Simulation summary

Crystal & Symmetry & Case & Functional & Remark & Result \\
\hline
2H-MoS2 & P63/mmc & potassium substituting for molybdenum & DD-RSH-CAM & a lower state may be missing & lower limit of the stable charge states -2 e \\
N on C's site near the interface of SiO2 on the polar faces of 4H-SiC & - & 1.5 Å into the 4H-SiC from interface 1, the Si face, (0001), of 4H-SiC against SiO2, at a site bonded to 4 Si & HISS & one site in one model; the same calculation in HSE06 missed its lab check & effective Hubbard correlation energy U of the defect at charge 0 0.51 eV \\
orthorhombic Ni1 Si1 & Pnma & Ge–O complex, with Ge substituting for Si and O sitting off-center in the Ni vacancy,, structure type: MnP, supercell size: 96 sites & PBEsol on rescaled r²SCAN geometries & not checked against measurements; may include binding to the vacancy beside O & maximum binding energy among the configurations examined (attraction positive) 0.270 eV \\
tetragonal SrTiO3 & - & cobalt substituting for titanium, charge 0, spin 1/2, about C1 symmetry, nucleus: Ti with 6 O at 1.89 to 2.04 Å, 3.89 Å from the atom with the most spin & hybrid DFT (HSE06) & some of the distortion may be the host's own & N↑ − N↓ in the atom's Voronoi cell -0.002 electrons; net p-electron spin within the atom's projector augmented-wave sphere -0.002 electrons \\
hydroxylated α-Al2O3(0001) (15.3 bridging OH/nm²) & - & C atom (in a molecule with no bond to the surface; bonded to O and 2 C; one of 2 alike) of intact adsorbed 2,2,6,6-tetramethyl-3,5-heptanedione (enol), at a coverage of 0.73/nm² & PBEsol ΔSCF on r²SCAN+rVV10 geometries & not checked against measurements; less sure, as electrons probably drifted into a level that the hole pulls down & core-level C 1s binding-energy shift (relative to C bonded to O and 2 C in gaseous Hthd, a mean over 2 such atoms) -0.43 eV \\
elementary step Al(CH3)2Cl2* + RuCl3* → Ru(CH3)Cl3* + Al(CH3)Cl2* on Al/Ru-terminated RuAl(110) & - & - & r²SCAN+rVV10//rev-vdW-DF2 & the same calculation in rev-vdW-DF2 missed its lab check; a bond is so stretched that an adsorbate may be little more than its pieces; close to its periodic image, so may depend on the cell's size; only an estimate, as no saddle converged; the slab's lower magnetic state isn't used & activation energy E_a (reference: reactants adsorbed separately) 0.01 eV \\
α-cristobalite SiO2(101) with 4.9 single silanols per nm² & - & band of the O-H stretch of OH bonded to Si (one mode per cell) at the reacting site after the step O-H* + SiMe3(NMe2) → O-SiMe3* + HNMe2, 1.6 nm² cell & DFT-PBEsol & not checked against measurements; the product may have lower forms & integrated IR absorption intensity per cell, polarised along the surface normal 13 km/mol \\
vapor-phase conversion of Al(C2H5)F2 and Zn(C2H5)2 into Al(C2H5)2F and Zn(C2H5)F by exchange of ligands & - & - & ωB97M-V//ωB97X-D3(BJ) & not checked against measurements & reaction enthalpy ΔH_r (298 K) 74.9 kJ mol⁻¹; Gibbs free energy of reaction at 100 °C and 1 bar 75.5 kJ mol⁻¹; Gibbs free energy of reaction at 200 °C and 1 bar 75.6 kJ mol⁻¹; Gibbs free energy of reaction at 300 °C and 1 bar 75.7 kJ mol⁻¹; Gibbs free energy of reaction at 400 °C and 1 bar 75.8 kJ mol⁻¹ \\
hydroxylated monoclinic HfO2(-111) slab carrying 2.3 terminal OH groups, 2.3 bridging OH groups and 2.3 H2O molecules per square nanometer of surface & - & S atom (in SH; bonded to H, and to Hf of the surface; accepting 2 H bonds from O) of reacted H2S (split into SH (on Hf) and H (on O)), at a coverage of 0.76/nm² & r²SCAN on r²SCAN+rVV10 geometries & other products may be lower & ground-state q_Bader(S) -0.62 e; final-state partial charge on S from Bader analysis, including the charge of the core hole -0.33 e; increase in the adsorbate's Bader electron population with the core hole (an overestimate of the charge transfer) 0.28 \\
an O vacancy with added N near the interface of amorphous Al2O3 on amorphous InGaZnO4 & - & 0.2 Å into the amorphous InGaZnO4 from interface 1 & DFT (r2SCAN) & one site in one model; a lower structure may be missing; the defect moves or rebonds away from this site; includes a wider rearrangement of the stack; its depth differs with its charge; not checked against measurements & energy change on passivation, atoms exchanged with N2 molecules, Fermi level at midgap of amorphous InGaZnO4 (negative if exothermic) 0.12 eV; reaction energy of passivation by NH3 with release of 3/2 H2, Fermi level at midgap of amorphous InGaZnO4 (negative = exothermic) 1.11 eV \\
amorphous multicomponent oxide with In, Ga and Zn cations in a mole ratio of 1:3:6 & - & O vacancy (charge +2) & DFT (r2SCAN) & not checked against measurements; a learned potential made the glass; with the core hole its sign may differ; some sites aren't minima in HSE06; most sites include a lasting rearrangement of the glass & site-to-site 1σ variation in the initial-state O 1s CLS for 37 sites, each an average over O within 4 Å of the defect, relative to the same atoms without the defect 0.15 eV \\
S substituting for Co at the coincidence interface of Si-terminated CoSi2(111) with Ru(0001) & - & one solute atom per 0.86 nm², matched at 7:13 surface cells, rotated by 5.2°, Ru strained by 2% and 2% & DFT (r2SCAN) & not checked against measurements; an idealized interface, with no sites tried inside the Ru & lowest segregation energy, referenced to a substitutional site in bulk CoSi2 (negative values favour segregation) -0.30 eV \\
hydrogen–nitrogen-vacancy complex in the vicinity of the Si(001)–Si3N4 interface & - & within non-crystalline Si3N4, 3.7 Å from interface no. 1 & HISS & one site in one model; shallow levels aren't counted; the passivant doesn't stay bonded at the defect; its depth differs with its charge & stable charge state q for E_F = E_V (Si) 2 e; equilibrium charge state at E_F = E_C in Si 0.00 e \\
cubic CeO2 & - & nickel substituting for cerium & hybrid DFT (HSE06) & this charge state isn't settled & shortest Ni–O bond length, q = +2 1.85 angstrom; off-center distance of the Ni dopant, charge state +2 1.04 angstrom; shortest Ni–O bond length, q = -1 1.79 angstrom; off-center distance of the Ni dopant, charge state -1 1.13 angstrom; shortest Ni–O bond length, q = -2 1.87 angstrom; off-center distance of the Ni dopant, charge state -2 1.23 angstrom \\
beta-Ga2O3 & C2/m & Li on Ga's site next to Si on Ga's site, in its lowest form at each charge & DD-r²SCAN & the supercell may bias an open shell's anisotropy; not checked against measurements & dE_f/dε for biaxial strain in the (001) plane, tension positive, q = 0 6 meV/%; strain derivative of the defect formation energy under uniaxial tension along [100], charge state 0 -23 meV/% \\
cubic B1 N1 & F-43m & migration of the sulfur interstitial, path: the lowest for long-range travel, charge +2 & DFT (r2SCAN) & a change of spin could lower the barrier; a rival form or path lies close; not checked against measurements & energy barrier to migration with the cell volume changed hydrostatically by -1.5% 4.842 eV; energy barrier to migration with the cell volume changed hydrostatically by +1.5% 4.888 eV; activation energy for migration in the most favorable orientation, (001) biaxial strain of -2% 5.072 eV; activation energy for migration in the most favorable orientation, (001) biaxial strain of +2% 4.719 eV; E_m under [110] uniaxial stress at -1% strain (most favourable orientation) 4.906 eV; E_m under [110] uniaxial stress at +1% strain (most favourable orientation) 4.833 eV \\
amorphous HfO2 film on amorphous In3GaZn2O8 & - & Ga atom (bonded to 4 O at 1.80 to 1.94 Å; 3.7 Å from the defect's centre; 1.1 Å into the amorphous In3GaZn2O8 from the interface) at an O vacancy with added 2 H (charge +4; 0.3 Å into the amorphous In3GaZn2O8 from the interface) in a stack & HSE06 ΔSCF & atoms' shifts narrowly missed their lab check; one small model of the interface; includes a wider rearrangement of the stack; the passivant doesn't stay bonded at the defect & gallium 2p binding energy minus its average over the interior of the amorphous In3GaZn2O8 lacking the defect 0.87 eV \\
subsurface interstitial S under the Ti(0001) surface & - & 1.9 S atoms/nm², most stable site 2.15 to 4.3 Å deep & RPBE on rescaled rev-vdW-DF2 geometries & the same calculation in rev-vdW-DF2 missed its lab check on pure metals; magnetic, but relaxed without spin & E_abs (S reference: H2S(g) − H2(g), exothermic if < 0) -1.68 eV; energy referenced to sulfur adsorbed on the surface 1.30 eV \\
wurtzite InN & P63mc & W on In's site, charge +3, no free-carrier scattering, 1e20 defects/cm³, 300 K, relaxation-time approximation & HSE06 (partly with r²SCAN force constants) + T-matrix and Boltzmann transport & the same calculation in r2SCAN missed its lab check on dopants that give free carriers; the defect's scattering is probably a little low; from a small supercell, whose images affect the defect strongly & phonon frequency at 50% thermal conductivity accumulation 1.4 THz; phonon mean free path at 50% cumulative thermal conductivity 550 nm \\
trigonal Al3 Pt2 & P-3m1 & freestanding 0.63 nm (01-12) film, number of atomic layers N = 9 & PBEsol on rescaled r²SCAN geometries & this method missed its lab check on elements' work functions & work function 4.52 eV \\
Mo(110) surface with a 1/2 ML (2×1) oxygen overlayer in threefold sites & - & C atom (in C2H6N; bonded to 3 H and N; C-N 1.47 Å) of reacted Ta(NMe2)5 (split into C8H24N4Ta (on Mo and O) and C2H6N (on Mo)), at a coverage of 0.89/nm² & PBEsol ΔSCF on r²SCAN+rVV10 geometries & not checked against measurements; other products may be lower & C 1s BE shift (adsorbate-free surface WF added, ref. C bonded to 3 H and N in PDMAT gas) -0.31 eV \\
a shorted capacitor of polar (Pca21) Hf0.5Zr0.5O2 (111) between Ru(0001) electrodes & - & 6 cation planes thick, ordered alloy, hcp Ru strained to fit the film, single domain, polarization counted from cubic fluorite, with Ga in place of all the outermost cations and 1/2 O removed for each outermost cation at its top interface & PBEsol on r²SCAN+rVV10 geometries & not checked against measurements; an interface reacted & average electron barrier of the two contacts, poled up minus poled down 0.15 eV; ΔE (P_up state minus P_down state) -0.64 J m⁻² \\
Hf0.5Zr0.5O2/SiO2/(001) Si heterostructure & - & O atom (bonded to 3 Zr at 2.06 to 2.35 Å; 2.5 Å from the defect's centre; 3.8 Å into the amorphous Hf0.5Zr0.5O2 from the SiO2/Hf0.5Zr0.5O2 interface nearest the channel's lower face) at an O vacancy (charge +2; 2.8 Å into the amorphous Hf0.5Zr0.5O2 from the SiO2/Hf0.5Zr0.5O2 interface nearest the channel's lower face) in a stack & r²SCAN ΔSCF on HSE06 geometries & atoms' shifts narrowly missed their lab check; one small model of the interface; atoms move off their sites; the defect has rebonded away from its first site; a final state kept from drawing electrons into an empty level; without the defect, a final state kept from drawing electrons into an empty level & O 1s binding energy shift with respect to the same atom without the defect 0.22 eV \\
cubic Pt & Fm-3m & interstitial helium, lowest-energy site, He coordinated by 2 Pt & DFT (r2SCAN) & run without spin, though r2SCAN would give the crystal moments; rough, from a coarse k-mesh & relaxation volume 10.4 Å3 \\
cation-codoped polar orthorhombic HfO2 containing Si (3.12% of cation sites) and Ti (3.12% of cation sites) & - & zero pressure, single Hf30SiTiO64 SQS realization, uniform (no nucleation or domain walls) switching via Pbcm with through-plane O displacement past the cations & r²SCAN+rVV10 & this method missed its lab check; real films switch at far lower fields & E_c (intrinsic, max. path slope, forward) 18.8 MV/cm; backward intrinsic coercive field (maximum-slope estimate from the switching path) 19.6 MV/cm \\
ZB GaAs & - & zinc–tin complex (Zn_Ga–Sn_Ga), charge 0, atom: As with 2 Ga at 2.44 Å, 1 Zn at 2.45 Å and 1 Sn at 2.58 Å, 2.5 Å from the defect & DFT (r2SCAN) & - & As Bader charge q (ground state) -0.66 e; change in As Bader charge relative to the perfect crystal 0.01 e \\
dissociation of adsorbed SiClF3 into adsorbed SiClF2 and F on Mo/Si-terminated tetragonal MoSi2(110) & - & - & rev-vdW-DF2 & DFT didn't follow the whole path & length of the breaking Si-F bond in the transition state 2.33 angstrom; modulus of the imaginary harmonic frequency of the transition structure on a rigid slab 152 cm^-1; transition-state net Bader charge of the adsorbate -0.96 e; ZPE correction to E_a,fwd -0.06 eV \\
wurtzite AlN & P63mc & magnesium–carbon complex (Mg_Al–C_N), charge 0, spin 1, about Cs symmetry, nucleus: Al with 3 N at 1.85 to 1.88 Å and 1 C at 2.01 Å, 2.01 Å from the atom with the most spin, mean of 2 alike & DD-PBE0 on HSE06 geometries & the ground state is unsure; the isotropic part lacks core polarization & isotropic hyperfine parameter a for ²⁷Al -5.10 MHz; ²⁷Al dipolar hyperfine coupling b (A_∥ = a_iso + 2b) 7.16 MHz \\
Si–N scission by H3PO4(aq) at SiF2-NH in cyclo-SiF2NH(SiH2NH) (Si3N4 cluster model) & - & with 3 extra explicit water molecules and 1 M etchant, via an associative route & LC-ωPBE-D3(BJ)/SMD//B3LYP-D4 & this method missed its lab check; ωB97M-V's Si-N barriers are far below those from measured etch rates & ΔG‡ at 25 °C (maximum rise in G from the reactants or any prior minimum) 36.9 kJ mol⁻¹; log₁₀(k_TST/s⁻¹) per bond (25 °C, [etchant] = 1 M) 6.3 \\
the gas-phase protolysis ZrCl4 + CH3CH2OH → Zr(CH3CH2O)Cl3 + HCl & - & - & ωB97M-V//ωB97X-D3(BJ) & this method missed its lab check on transition metals' reaction enthalpies & reaction enthalpy ΔH_r (298 K) -11.9 kJ mol⁻¹; Gibbs free energy of reaction at 100 °C and 1 bar -14.9 kJ mol⁻¹; Gibbs free energy of reaction at 200 °C and 1 bar -15.0 kJ mol⁻¹; Gibbs free energy of reaction at 300 °C and 1 bar -15.0 kJ mol⁻¹; Gibbs free energy of reaction at 400 °C and 1 bar -15.0 kJ mol⁻¹ \\
the reaction WO2Cl2* → WOCl2* + O* on Si-terminated tetragonal WSi2(112) precovered with 5.6 I per nm² & - & 1.24 nm² cell & rev-vdW-DF2 & the surface itself rearranges; counts from the reactant's rearranged layer; the top may be too high, as its layer is in a higher form than the reactant's; may include a further rebuilding of the surface & length of the breaking W-O bond in the transition state 2.85 angstrom; modulus of the imaginary harmonic frequency of the transition structure on a rigid slab 176 cm^-1; transition-state net Bader charge of the adsorbate -3.09 e; ZPE correction to E_a,fwd -0.03 eV \\
zinc on the hafnium site near the interface of a-HfO2 on a-InGaZn4O7 & - & 5.9 Å into amorphous HfO2 from interface 1, site bonded to 6 O, E_F at the VBM of amorphous InGaZn4O7, vs hcp Zn and hcp Hf & HISS & one site in one model; includes a wider rearrangement of the stack; not converged with the cell's size; a hybrid's energy for a metal is a doubtful reference; not checked against measurements & ΔE_f, charge state 0 10.07 eV \\